{"formula": "ordered Hg0.5Zn0.5Se (100) surface", "sg": "Pna21", "case": "film 10.7 angstroms in thickness", "xc": "BLYP+D3", "calculated smallest direct gap [eV]": 1.052}